Computed values

Calculations on the reaction O-H* + SiH4 → O-SiH3* + H2 on amorphous SiO2 with 4.1 OH per nm² (1.45 nm² cell, gas at 10 Pa) with transition-state theory on rev-vdW-DF2//r2SCAN+rVV10 (remark: this method missed its lab check on sticking probabilities; one patch of a glass that a learned potential made; the slab has a lower form) yield a log10 of the net rate per site in s⁻¹ at 150 °C, ignoring competing reactions of -12.0, a log10 of the net rate per site in s⁻¹ at 250 °C, ignoring competing reactions of -9.5, a log10 of the net rate per site in s⁻¹ at 350 °C, ignoring competing reactions of -7.8 and a log10 of the net rate per site in s⁻¹ at 450 °C, ignoring competing reactions of -6.6.
Calculations on the reaction N-H* + Hf(MeCp)2Me(OMe) → N-Hf(MeCp)2Me* + MeOH (Hf(MeCp)2Me(OMe) = methoxo(methyl)bis(methylcyclopentadienyl)hafnium) at a full inhibitor layer of acetic acid (bound by AcOH + NH2* → C2H3O2* + NH3; 4.3 per nm²) on amorphous Si₃N₄ surface with 4.3 NH₂ nm⁻² and 4.3 NH nm⁻² (1.16 nm² cell, gas at 10 Pa) with transition-state theory on ωB97M-V//r2SCAN+rVV10 (remark: not checked against measurements; a spectator ligand has slipped on or left its metal; its edge-sharing tetrahedra may be unusually reactive; one patch of a glass that a learned potential made; the slab has a lower form; with estimated vibrations) yield a log10 of the net rate per site in s⁻¹ at 150 °C, ignoring competing reactions of -21.6, a log10 of the net rate per site in s⁻¹ at 250 °C, ignoring competing reactions of -18.5 and a log10 of the net rate per site in s⁻¹ at 350 °C, ignoring competing reactions of -16.3.
With transition-state theory on HSE06-D3(BJ)//r2SCAN+rVV10, we obtain for the reaction [C2H5O]* + Mo(NtBu)2(NMe2)2 → NMe2* + [C2H5O]Mo(NtBu)2(NMe2) (Mo(NtBu)2(NMe2)2 = bis(tert-butylimido)bis(dimethylamido)molybdenum) at a full inhibitor layer of ethanol (bound by EtOH + OH* → C2H5O* + H2O; 5.4 per nm²), less one molecule per cell, on a-Al₂O₃ (7.2 OH/nm²) (1.11 nm² cell, gas at 10 Pa) (remark: not checked against measurements; crowded by its periodic images; from a constrained structure, not a true saddle; in the adsorbed product the ligand only bridges to the surface; one patch of a glass that a learned potential made; the constraint may raise the top; the slab has a lower form; with estimated vibrations) a log10 of the net rate per site in s⁻¹ at 150 °C, ignoring competing reactions of -19.4, a log10 of the net rate per site in s⁻¹ at 250 °C, ignoring competing reactions of -17.2 and a log10 of the net rate per site in s⁻¹ at 350 °C, ignoring competing reactions of -15.6.
With transition-state theory on r2SCAN+rVV10, we obtain for the reaction aniline → C6H6N* + H* (by C-H scission) on clean (110) surface of tungsten (1.13 nm² cell, gas at 10 Pa) (remark: this method missed its lab check on sticking probabilities; assumes that the H is carried off; with estimated vibrations) a log10 of the net rate per site in s⁻¹ at 150 °C, ignoring competing reactions of 3.9, a log10 of the net rate per site in s⁻¹ at 250 °C, ignoring competing reactions of 4.4, a log10 of the net rate per site in s⁻¹ at 350 °C, ignoring competing reactions of 4.3 and a log10 of the net rate per site in s⁻¹ at 450 °C, ignoring competing reactions of 4.3.
With transition-state theory on rev-vdW-DF2//r2SCAN+rVV10, we obtain for the reaction Ru(tmm)(CO)3 → C7H5O3Ru* + H* (by C-H scission; Ru(tmm)(CO)3 = tricarbonyl(trimethylenemethane)ruthenium) at a full inhibitor layer of (dimethylamino)trimethylsilane (bound by SiMe3(NMe2) → SiC5H14N* + ½ H2; 2.0 per nm²) on clean (110) surface of molybdenum (1.54 nm² cell, gas at 10 Pa) (remark: not checked against measurements; from a constrained structure, not a true saddle; its electronic state is in doubt; the top may be a constrained point on the way into the layer; with estimated vibrations) a log10 of the net rate per site in s⁻¹ at 150 °C, ignoring competing reactions of -7.3, a log10 of the net rate per site in s⁻¹ at 250 °C, ignoring competing reactions of -6.2 and a log10 of the net rate per site in s⁻¹ at 350 °C, ignoring competing reactions of -5.4.
Calculations on the reaction [C4H10O3P]H* + Hf(MeCp)2Me(OMe) → [C4H10O3P]Hf(MeCp)2(OMe)* + CH4 (Hf(MeCp)2Me(OMe) = methoxo(methyl)bis(methylcyclopentadienyl)hafnium) at a full inhibitor layer of butylphosphonic acid (bound by BuPO3H2 + OH* → PC4H10O3* + H2O; 3.3 per nm²) on amorphous HfO2 with 6.7 OH per nm² (1.19 nm² cell, gas at 10 Pa) with transition-state theory on rev-vdW-DF2//r2SCAN+rVV10 (remark: not checked against measurements; one patch of a glass that a learned potential made; other bonds change too; with estimated vibrations) yield a log10 of the net rate per site in s⁻¹ at 150 °C, ignoring competing reactions of -5.3, a log10 of the net rate per site in s⁻¹ at 250 °C, ignoring competing reactions of -4.8 and a log10 of the net rate per site in s⁻¹ at 350 °C, ignoring competing reactions of -4.5.
With transition-state theory on rev-vdW-DF2//r2SCAN+rVV10, we obtain for the reaction O-H* + Ru(EtCp)2 → O-Ru(EtCp)* + EtCpH (Ru(EtCp)2 = bis(ethylcyclopentadienyl)ruthenium) at a full inhibitor layer of trimethoxy(propyl)silane (bound by Si(nPr)(OMe)3 + H* → SiC5H13O2* + CH4O; 2.0 per nm²), less one molecule per cell, on a-TiO₂ (4.1 OH/nm²) (1.46 nm² cell, gas at 10 Pa) (remark: not checked against measurements; one patch of a glass that a learned potential made; the product can fall back, so it assumes a further step that takes 1 s; with estimated vibrations) a log10 of the net rate per site in s⁻¹ at 150 °C, ignoring competing reactions of -14.5, a log10 of the net rate per site in s⁻¹ at 250 °C, ignoring competing reactions of -12.3 and a log10 of the net rate per site in s⁻¹ at 350 °C, ignoring competing reactions of -9.8.
Calculations on the reaction Hf(NEtMe)4 → Hf(NEtMe)3* + NEtMe* (Hf(NEtMe)4 = tetrakis(ethylmethylamido)hafnium) at a full inhibitor layer of bis(dimethylamino)dimethylsilane (bound by SiMe2(NMe2)2 → SiC6H17N2* + ½ H2; 1.9 per nm²) on clean (0001) surface of ruthenium (1.57 nm² cell, gas at 10 Pa) with transition-state theory on optB88-vdW//r2SCAN+rVV10 (remark: not checked against measurements; a product has no bond to the surface, and might desorb; an unconfirmed saddle; other bonds change too; the inhibitors move aside, over an unknown barrier; the product can fall back, so it assumes a further step that takes 1 s; with estimated vibrations) yield a log10 of the net rate per site in s⁻¹ at 150 °C, ignoring competing reactions of -32.1, a log10 of the net rate per site in s⁻¹ at 250 °C, ignoring competing reactions of -28.4 and a log10 of the net rate per site in s⁻¹ at 350 °C, ignoring competing reactions of -27.0.